When a neutral Pt-on-Mg antisite in MgTiPtPd [F-43m] (32-atom cell) is calculated with DFT-r2SCAN, the mean outward shift of the defect site's first shell of neighbours is 0.095 Å and the largest shift of a host atom is 0.122 Å.
We ran HISS on a (010) slab of Bi2S2Se [Immm, No. 71] (t_film = 13.8 Å) (remark: doubtful: it includes the strain energy of another functional's geometry) and found that its surface energy is 0.20 J/m².
When phosphorus substituting for arsenic (PAs) (5-fold site) in As3GeLa2Pd4 [C222, No. 21] (substituted fraction x = 1/9) is calculated with DFT-r2SCAN, the substitution energy is -0.18 eV.
We ran r2SCAN+D3(BJ) on zirconium substituting for nickel (ZrNi) in O1-NiO2 [P-3m1, No. 164] (substituted fraction x = 1/9) (remark: doubtful) and found that its lattice constant c is 4.502 Å.